Simulation summary

revPBE gives the (11-20) surface of GaAlPSb [R3m] (8.2 Å film) a VBM depth below vacuum of 4.94 eV.

MS2 predicts that a nanosheet of 1T-HfS₂ [P3̄m1] (1 layer) has a VBM depth below vacuum of 6.63 eV.